Q: What does optB88-vdW//rev-vdW-DF2 give for the reaction Rh(acac)(cod)* → Rh(cyclo[CCH2CH2CHCHCH2CH2CH])(acac)* + H* on Rh(211) precovered with 5.6 Al per nm² (1.78 nm² cell, acac: acetylacetonate, cod: 1,5-cyclooctadiene) (remark: the same calculation in rev-vdW-DF2 missed its lab check on clean surfaces' barriers; it may split as it lands)?
A: The energy barrier for the surface reaction from the adsorbed initial state is 0.77 eV.

Task: estimate the RPBE//rev-vdW-DF2 result for the reaction Ru(Me-amd)2(CO)2* → Ru(Me-amd)2(CO)* + CO* on Al-terminated RuAl(100) precovered with 13.6 H per nm² (1.61 nm² cell, Me-amd: N,N'-dimethylacetamidinate) (remark: the barrier may be far too high, as the path may not begin at the reactant's lowest pose; the saddle is mainly another motion than the bond's breaking).
Answer: energy barrier for the surface reaction from the adsorbed initial state 1.60 eV, transition-state energy referenced to the vapour-phase reactant 0.69 eV and change in transition-state energy from the clean surface, with both energies relative to the gas -0.27 eV

Q: What does optB88-vdW//rev-vdW-DF2 give for the reaction Ir(MeCp)(chd)* → Ir(chd)* + (MeCp)* on Ir(100) (chd: 1,3-cyclohexadiene) (remark: the same calculation in rev-vdW-DF2 missed its lab check; an adsorbate's ring lies on the surface, and has nearly left its metal)?
A: The energy barrier for the surface reaction from the adsorbed initial state is 0.59 eV.

Q: What does RPBE//rev-vdW-DF2 give for Cu(hfac)(cod)(ads) → Cu(cyclo[CCH2CH2CHCHCH2CH2CH])(hfac)(ads) + H(ads) on Al-terminated θ-CuAl2(001) bearing 3.8 C2H5 per square nanometre (1.83 nm² cell, cod: 1,5-cyclooctadiene, hfac: hexafluoroacetylacetonate) (remark: the layer rearranges into a higher form than its reference, and a lower one may exist; an adsorbed state may be short-lived; it may split as it lands; the barrier may be too high, as the path starts above the reactants' lowest state; the surface itself rearranges; the reactant is unbound in this method, so this means little)?
A: The energy barrier for the surface reaction from the adsorbed initial state is 1.93 eV.